According to HSE, Ni2Ga2Al (P-3m1) has a density of states within about 0.4 eV of the Fermi level of 0.214 states/eV per atom.